DFT results

1. SnIn2GeP4 (Fmm2), neutral In-on-Sn antisite, 32-atom cell, from the pure elements: r²SCAN ΔE_f -0.47 eV
2. monoclinic Al₉Nb₂Ta (C2/m, #12), (110) surface, d_slab = 10.5 Å: BEEF-vdW (remark: doubtful: it includes the strain energy of another functional's geometry) E_surf 2.22 J m⁻²
3. Mg2C3 (C2/m), (100) surface, 9.3 Å film: r²SCAN ionization energy 4.15 eV
4. trigonal Cr₂MnO₈ (P-3, #147): HSE06 (remark: doubtful: it includes the strain energy of another functional's geometry) enthalpy of formation -1.33 eV per atom
5. rhombohedral Cl₂INa (R-3m, #166), Te_I center, 1-in-7 replacement: HSE06 substitutional energy 0.85 eV
6. tetragonal BPd₄Pt₂Y₂ (I4/mmm, #139), neutral Hᵢ center, supercell size: 36 atoms, reference: pure elements: PBEsol ΔE_f 0.61 eV
7. trigonal AcAsAuH (P3m1, #156), Ni_Au center, 1-in-8 replacement: r²SCAN lattice parameter a 4.452 Å, c lattice constant 4.571 Å, average distance from the impurity site to its closest neighbour 1.620 Å, relative variation of the volume per atom -2.686 %
8. tetragonal GeSi (P-4m2, #115), neutral V_Ge center (next to 2 Ge and 2 Si), 64-atom supercell: HSE06 maximum spin magnetic moment on a single atom 0.163 μ_B
9. hexagonal GaMg₂Rh (P6₃/mmc, #194), neutral Rhᵢ center, 32-atom supercell: HSEsol density of states N(E) averaged over approximately E_F ± 0.4 eV 0.347 states/eV per atom
10. monoclinic Bi₂Cu₂LaO₄S₂ (C2/m, #12), I_S center, 1-in-8 replacement: r2SCAN+D3(BJ) substitutional energy -0.31 eV
11. Mg5Ni3O8 (R-3m), neutral Ni-on-Mg antisite (site 1 of 3), 32-atom cell: DD-r2SCANH calculated maximum gap around the Fermi energy 5.928 eV, calculated gap between the highest occupied and lowest unoccupied levels 5.928 eV, net μ_spin per cell 14 μ_B, maximum spin magnetic moment on a single atom 1.729 μ_B
12. Ag2V3S6Se (P-62m): HSE06 density of states N(E) averaged over approximately E_F ± 0.4 eV 0.359 states/eV per atom